First-principles data

Mn2GeSi in P21, (100) surface / r²SCAN / surface formation energy: 1.32 J/m^2
HgGa2Te4 in P212121 / r²SCAN+rVV10 / magnetization M: 0.00 μB per atom